DFT results

* PbGe₃Te₁₂ (I4/mmm): PET-MAD-S 1.6 (machine-learned potential) (remark: doubtful: the cell and its end members may not have kept one structure) energy of mixing from PbTe3 and GeTe3 in the P4/mmm structure 0.348 meV/atom